Calculated properties

single Cu adatom on Au(111) with both in-plane lattice constants reduced by 1.5% | transition-state theory on PBEsol with r2SCAN+rVV10's prefactor (remark: not checked against measurements; only a scale, as the barrier is under 3 kT) | hopping rate per path in the easiest direction at 250 °C: 1.6e+11 s⁻¹ | hopping rate per path in the easiest direction at 400 °C: 2.9e+11 s⁻¹
non-passivated (11-20) surface of 4H-SiC, surface Si atom (bonded to 3 C, and to C of the adsorbate; 0.1 Å above the adsorbate-free surface's top heavy atom) beside reacted SiMe3Cl (split into C2H6ClSi (on C and Si) and CH3 (on Si)), θ = 0.93 nm⁻² | r2SCAN ΔSCF on r2SCAN+rVV10 geometries (remark: its lab check passed, but had no case like this; other products may be lower) | Si 2p3/2 binding energy (referenced to the vacuum level of the adsorbate-free surface, calibrated to one measured line): 105.40 eV | silicon 2p3/2 core-electron binding energy shift (ΔCEBE) from the same level in the substrate: -0.14 eV | Si 2p3/2 BE shift from the substrate line (initial-state part only): -0.37 eV | final-state term of ΔE_B(Si 2p3/2) relative to the substrate peak: 0.23 eV
a-SiO2 surface at a coverage of 4.1 OH/nm², band of the torsion of OH bonded to Si (one mode per cell) at the reacting site before the step O-H* + SiMe3(OEt) → O-SiMe2(OEt)* + CH4, simulation cell of 1.5 nm² | GGA-PBEsol (remark: not checked against measurements; one small patch, and a learned potential made the glass; less sure, as it couples to atoms that were held; rough, from few k-points) | in-plane IR intensity per cell (x + y): 6.9 km/mol
free-standing GaTe monolayer with Si at the Ga site | rev-vdW-DF2 (remark: not checked against measurements) | formation energy when neutral (from diamond-structure Si and solid Ga): 1.60 eV
complex of AlH3 with SiH3Cl formed when AlH2Cl and SiH4 exchange ligands in the gas phase, multiplicity: singlet | ωB97M-V//ωB97X-D3(BJ) (remark: not checked against measurements) | relative enthalpy at 298 K (vs. separated reactants): 43.4 kJ mol⁻¹
magnesium aluminate spinel (space group #227), Ba_Al defect | DD-RSH-CAM (remark: a lower state may be missing; this method missed its lab check on levels) | 300 K emission peak width (FWHM) for capture of a CBM electron by the 0 charge state: 0.78 eV
nickel monosilicide (space group #62), free-standing 1.11 nm thick (001) film, atomic layers: 16, termination: Si on Ni (both surfaces), as-cut outer layer spacing: 0.59 Å, adsorbate: H (ordered, top surface), coverage: 5.9 atoms/nm² | RPBE on rescaled r2SCAN geometries | DOS at E_F per conductor atom: 0.422 states/(eV atom)
CoCp2 adsorbed on fluorinated β-Ga2O3(010), with 2.9 terminal F and 8.7 bridging F per nm², coverage 0.73 per nm², intact | r2SCAN+rVV10 (remark: the surface is metastable, as it has a lower form; a bond of the surface opens) | length of the shortest adsorbate-to-surface C-Ga bond: 2.05 Å | maximum change in Co–C bond length upon adsorption: -0.086 Å | largest change in C–C bond distance upon adsorption: 0.084 Å | maximum change in C–H bond length upon adsorption: 0.020 Å
P42/nmc tetragonal ZrO2:(Al,Cl), Al on 6.25% of cation sites, Cl on 3.12% of anion sites, cell and ions relaxed to zero stress, single Zr30Al2O62Cl2 SQS cell | HSE06 on r2SCAN+rVV10 geometries (remark: the same calculation in r2SCAN+rVV10 missed its lab check) | relative energy with respect to the ferroelectric Pca2_1 phase: 7.9 meV per formula unit
gaseous Sc(NMe2)3, name: tris(dimethylamido)scandium | binary-encounter-Bethe (BEB) theory on G0W0 levels//ωB97X-D3(BJ) (remark: not checked against measurements) | total electron-impact ionization cross section at 8 eV: 0.0471 Å² | total electron-impact ionization cross section at 10 eV: 1.22 Å² | total electron-impact ionization cross section at 12 eV: 2.72 Å² | total electron-impact ionization cross section at 15 eV: 5.77 Å² | total electron-impact ionization cross section at 20 eV: 12.6 Å² | total electron-impact ionization cross section at 30 eV: 22.1 Å²
first transition state of Si-N bond scission in SiF3-NHSi(CH3)3 (cluster model of SiCN) by acid hydrolysis with H3O⁺ in water, 3 further explicit waters, etchant at 1 mol/L, associative path; at this point: Si-O forms | ωB97M-V/SMD//B3LYP-D4 | Wiberg bond order (WBO) of the silicon–nitrogen bond to the leaving group: 0.80 | central Si atomic charge (IAO): 2.01 e | leaving-nitrogen IAO charge: -1.16 e | WBI(Si–O, forming): 0.22
cleavage of the W–O bond by HF in water for the WO2(OH)-OWO2OH cluster model of WO3, 6 extra explicit H2O, [etchant] = 1 M, incoming ligand coordinates to the metal first | LC-ωPBE-D3(BJ)/SMD//B3LYP-D4 (remark: this method missed its lab check; includes the metal's uptake of water; the metal may hold too few waters; forms with a further bridge, which can be much lower, were left out) | product-complex free energy at 25 °C, referenced to the free reactants: -59.8 kJ mol⁻¹